Simulation summary

With HSE06, we obtain for RuZn4(110) surface [I4/m, no. 87] (17.7 Å film) (remark: doubtful: it includes the strain energy of another functional's geometry) a specific surface energy of 1.0 J/m2. Calculations on the (11-20) surface of BeZn4S5 [R3m] (7.4 Å film) with r2SCAN yield a specific surface energy of 0.5 J/m2.